According to HSE, substitutional Co on the Si site (CoSi) in β-SiC (most favourable atomic arrangement for each defect charge) (remark: it may have changed its form; not checked against measurements) has a change in formation energy at +1% strain under uniaxial stress along [110] in the most favourable orientation (charge 0) of -73 meV.